formula	space group	case	theory	remark	result
Y3Ni2AuIn3	P31m	neutral Ni vacancy, 27-atom cell	r²SCAN	-	average outward displacement of the defect's nearest neighbors 0.045 Å; max. displacement of host atoms 0.066 Å
YWN₃ (yttrium tungsten nitride)	Cmcm, No. 63	neutral W self-interstitial (Wᵢ), 30-atom supercell, elemental reference states	TM	doubtful: it includes the strain energy of another functional's geometry	formation enthalpy 4.62 eV